crystal & symmetry & case & functional & remark & result \\
\hline
six-layer hexagonal barium ruthenate & - & titanium substitutional on ruthenium (site 2 of 2), site fraction 1/6 & DFT-HSE06 & - & spin polarization ratio near the Fermi energy -95.63 %; total magnetic moment per cell 4 μB; maximum site-projected spin moment 1.710 μB \\
rhombohedral Rh$_{3}$Co$_{4}$(11$\bar{2}$0) surface & R$\bar{3}$m, no. 166 & film 6.5 angstroms in thickness & DFT-PBEsol & doubtful & spin polarization ratio near the Fermi energy -24.01 % \\
tetragonal MoRh$_{2}$Co(1 0 0) surface & I4/mmm, no. 139 & film 3.8 angstroms in thickness & DFT-r2SCAN & doubtful & spin polarization ratio near the Fermi energy 9.81 % \\
Co8Cu & I4/mmm & (001) surface, 5.2 Å film & DFT-r2SCAN & doubtful & spin polarization ratio near the Fermi energy -55.44 % \\